r²SCAN gives tetragonal SrZn<sub>2</sub>AlGe (I4mm, tetragonal) a shortest Al–Ge bond length of 2.55 angstrom, a shortest Zn–Al bond length of 2.59 angstrom and a shortest Sr–Ge bond length of 3.28 angstrom.
r2SCAN+rVV10 predicts that monoclinic ordered CaTe<sub>0.75</sub>S<sub>0.25</sub> (P2/c, monoclinic) has a band-gap shift per unit pressure of -62.6 meV/GPa, a theoretical dE_g/d ln V of 2.85 eV, a theoretical dE_g^dir/d ln V of 2.85 eV and a bulk modulus of elasticity of 45.5 GPa.
r2SCAN+rVV10 gives monoclinic La<sub>6</sub>Sb<sub>3</sub>P<sub>2</sub>Te (C2/m, monoclinic) a visible transmittance T<sub>vis</sub> at a film thickness of 10 nm of 45 %, a width of the hyperbolic frequency range of 0.00 eV and an average interband ε₂ between 800 and 2500 nm of 2.5.
r²SCAN predicts that Y3Pd8Au (R3m) has a N_4d(E<sub>F</sub>) of Y in states/(eV·Y atom) of 0.38, a N_4d(E<sub>F</sub>) of Pd in states/(eV·Pd atom) of 0.42 and a N_5d(E<sub>F</sub>) of Au in states/(eV·Au atom) of 0.035.
r2SCAN+rVV10 gives monoclinic Na<sub>3</sub>La<sub>2</sub>ScSe<sub>6</sub> (C2/m, monoclinic) a VB1–VB2 splitting of 0.00 eV.
r²SCAN predicts that VCo4Ga3 (I4/mmm) (remark: metallic, and in good metals electrons carry most of the heat) has a B/G of 2.07, a compressional wave velocity of 5.92 km/s, a transverse elastic wave velocity v<sub>t</sub> of 3.21 km/s, an average elastic wave velocity v<sub>m</sub> of 3.59 km/s, a Debye temperature (Θ<sub>D</sub>) of 470 K and an amorphous limit of the lattice thermal conductivity of 1.3 W/mK.
r²SCAN gives tetragonal LaAg<sub>2</sub>In<sub>2</sub> (I4/mmm, tetragonal) a wavelength of the reflectance dip of 480 nm and a R at the reflectance dip of 36 %.
r2SCAN+rVV10 predicts that monoclinic Cs<sub>2</sub>SnSe<sub>3</sub> (C2/m, monoclinic) has an elastic constant C<sub>44</sub> of 1.4 GPa, an elastic constant C<sub>55</sub> of 8.5 GPa, an elastic constant C<sub>66</sub> of 1.7 GPa, an elastic constant C<sub>15</sub> of 5.0 GPa, an elastic constant C<sub>25</sub> of 0.2 GPa and an elastic constant C<sub>35</sub> of -1.8 GPa.
r2SCAN+U predicts that cubic MnSnF<sub>6</sub> (Fm-3m, cubic) has a number of 2p electrons per fluorine atom in filled states of 5.7 and an occupied F 2p band center relative to the valence band maximum of -4.25 eV.
r²SCAN gives orthorhombic TaSn<sub>2</sub> (Fddd, orthorhombic) an ε<sub>2</sub>^inter(3 eV) of 18 and an ε<sub>2</sub>^inter(5 eV) of 15.
r2SCAN+rVV10 predicts that Sr3Pb3SnS8 (R-3m) has a m<sub>e</sub>* (∥ ab) of 0.43 m_e and an electron m* (∥ c) of 0.68 m_e.
r²SCAN gives orthorhombic CaY<sub>5</sub>In<sub>6</sub> (Immm, orthorhombic) an ε<sub>2</sub>^inter(3 eV) of 10 and an ε<sub>2</sub>^inter(5 eV) of 5.9.
r²SCAN predicts that orthorhombic CaRhSb (Pnma, orthorhombic) has an unscreened intraband plasma energy of 3.65 eV, a minimum Drude plasma frequency over polarization directions of 2.81 eV, a first (lowest) plasmon energy of 15.29 eV, a fraction of incident sunlight absorbed by an opaque specimen of 47 %, a visible transmittance T<sub>vis</sub> at a film thickness of 10 nm of 48 % and a width of the hyperbolic frequency range of 0.00 eV.
r²SCAN predicts that tetragonal LaY<sub>3</sub>Co<sub>8</sub>P<sub>8</sub> (P4/mmm, tetragonal) has a shortest Co–P bond length of 2.21 angstrom, a shortest Y–P bond length of 2.97 angstrom and a shortest La–P bond length of 3.15 angstrom.
r2SCAN shifted to the HSE06 gap gives triclinic ZnTiSb<sub>2</sub>O<sub>6</sub> (P1, triclinic) a refractive index n (λ → ∞) of 2.20, an electronic contribution to the dielectric constant of 4.83, an index of refraction at 589 nm of 2.28, a birefringence Δn at long wavelengths of 0.142, a refractive-index anisotropy at 589 nm of 0.169 and an Abbe no. of 21.
r²SCAN predicts that rhombohedral HfW<sub>2</sub>Mn<sub>9</sub> (R-3m, rhombohedral) has a net spin moment of 0.00 μ_B/atom.
r2SCAN+rVV10 gives Cd(CH4N2S)2(SCN)2 (P-1) a theoretical smallest valence-to-conduction band separation at the same k-point of 3.99 eV.
HSE predicts that triclinic CuFeICl<sub>3</sub> (P1, triclinic) has a largest unsigned sphere-projected magnetic moment among iron sites of 3.87 Bohr magnetons, a largest unsigned sphere-projected magnetic moment among chlorine sites of 0.13 Bohr magnetons and a largest unsigned sphere-projected magnetic moment among iodine sites of 0.13 Bohr magnetons.
r²SCAN gives tetragonal Y<sub>3</sub>Ru<sub>2</sub>Ga (P4/mmm, tetragonal) (remark: metallic, and in good metals electrons carry most of the heat) a carrier thermal conductivity at room temperature according to the Wiedemann–Franz law of 59 W/mK, a B/G of 2.11, a compressional wave velocity of 4.69 km/s, a transverse elastic wave velocity v<sub>t</sub> of 2.53 km/s, an average elastic wave velocity v<sub>m</sub> of 2.82 km/s, a Debye temperature (Θ<sub>D</sub>) of 306 K and an amorphous limit of the lattice thermal conductivity of 0.72 W/mK.
r2SCAN+rVV10 predicts that rhombohedral ordered BaTe<sub>0.5</sub>S<sub>0.5</sub> (R-3m, rhombohedral) has a ΔH<sub>f</sub> of -2.25 eV per atom.
r²SCAN predicts that monoclinic La<sub>2</sub>IrAgGa (P2<sub>1</sub>/m, monoclinic) has a 450 nm reflectance of 46 %, a 550 nm reflectance of 53 %, a 633 nm reflectance of 53 % and a 650 nm reflectance of 54 %.
r²SCAN gives cubic La<sub>4</sub>Pd<sub>12</sub>In (Im-3m, cubic) an ε<sub>2</sub>^inter(3 eV) of 17 and an ε<sub>2</sub>^inter(5 eV) of 9.3.
r²SCAN gives tetragonal FeRhAl<sub>2</sub> (P4/mmm, tetragonal) a principal EFG component V<sub>zz</sub> at the Fe site of -4.60 ×10²¹ V/m², an iron electric field gradient (EFG) asymmetry parameter of 0.00, a principal EFG component V<sub>zz</sub> at the Rh site of 5.83 ×10²¹ V/m², a rhodium electric field gradient (EFG) asymmetry parameter of 0.00, a principal EFG component V<sub>zz</sub> at the Al site of -0.60 ×10²¹ V/m² and an aluminum electric field gradient (EFG) asymmetry parameter of 0.00.
r2SCAN+rVV10 predicts that triclinic C<sub>6</sub>H<sub>10</sub>CuN<sub>8</sub>O<sub>6</sub> (P-1, triclinic) has a shear modulus μ of 9.9 GPa, an E-modulus of 26.7 GPa, a Poisson's ratio of 0.34, a crystallographic density D<sub>x</sub> of 2.12 g/cc, a bulk modulus of elasticity of 17.4 GPa and an elastic anisotropy (universal index) of 17.